First-principles data

DFT (PBEsol) gives neutral antisite gallium on the gold sublattice (11-fold site) in Ga<sub>2</sub>Au<sub>8</sub>Sb (space group P-1) (33-atom cell, from the pure elements) a defect formation enthalpy ΔH<sub>f</sub> of -0.07 eV.

DFT (LDA) gives AlRh<sub>5</sub> (space group Cmmm) (remark: doubtful: it includes the strain energy of another functional's geometry) a formation energy per atom of -0.29 eV per atom.